Computed values

Crystal & Symmetry & Case & Theory & Result \\
\hline
Fe$_{17}$O$_{18}$ & P$\bar{1}$ & - & r2SCAN+U+rVV10 & ρ 5.73 g/cm³; formation energy with respect to competing phases 22 meV per atom \\
Os$_{2}$HfSn(110) surface & Fm$\bar{3}$m & - & r2SCAN+rVV10 & WF 4.5 eV \\
Ca2MgPd13Si2 & P4mm & (100) surface & r2SCAN & surface energy per unit area 1.5 J m-2 \\
W$_{2}$SiS$_{6}$ & P2 & - & r2SCAN+rVV10 & magnetization M 0.0 Bohr magnetons per atom \\
BaThSc$_{2}$IrGeN & P4/nmm & - & r2SCAN & ρ 7.84 g/cm³; formation energy with respect to competing phases 64 meV per atom; cohesive energy 5.74 eV atom⁻¹; DOS at the Fermi level 0.34 per eV per atom \\
Rh$_{2}$HfGa(100) surface & I4/mmm & - & r2SCAN & surface energy per unit area 2.1 J m-2 \\
Hf$_{2}$Te$_{3}$ & P3m1 & - & r2SCAN+D4 & largest atom-resolved magnetic moment 0.07 Bohr magnetons; saturation magnetic polarisation J$_{s}$ 0.02 T; absolute spin polarisation at the Fermi level 26 % \\
La$_{4}$ZrN$_{5}$ & C2/m & - & r2SCAN & shear modulus 78 GPa; Young modulus 195 GPa \\